monoclinic HfO2, La_{Hf}-Zr_{Hf}, charge 0, spin 1/2, about C1 symmetry, nucleus: Hf with 7 O at 2.00 to 2.29 Å, 2.1 Å from the atom with the most spin by r²SCAN on HSE06 geometries (remark: the isotropic part lacks core polarization) => isotropic ¹⁷⁷Hf hyperfine coupling a -19.6 MHz, axial ¹⁷⁷Hf hyperfine coupling b (A∥ = a + 2b) -1.08 MHz